Simulation summary

| formula | symmetry | functional | remark | formation enthalpy [eV per atom] |
|---|---|---|---|---|
| Na2MgZrTe4 | P2/m | r²SCAN+D3(BJ) | doubtful: it includes the strain energy of another functional's geometry | -1.10 |
| monoclinic CdNaRbO2 | No. 12 | DFT (r2SCAN) | - | -1.28 |
| tetragonal InCs4F5 | No. 79 | DFT-PBEsol | - | -2.44 |
| tetragonal Ni2RuTi | No. 123 | DFT (LDA) | - | -0.40 |
| tetragonal CuPdZr2 | No. 123 | DFT (r2SCAN) | - | -0.36 |
| tetragonal SnCd3S4 | No. 123 | PET-OMAD-S (machine-learned potential) | - | -0.52 |
| monoclinic AlAgCsF6 | No. 5 | SevenNet-l3i5 (machine-learned potential) | doubtful | -2.66 |
| orthorhombic Hf2SrBaO6 | No. 44 | MS2 | doubtful: it includes the strain energy of another functional's geometry | -3.56 |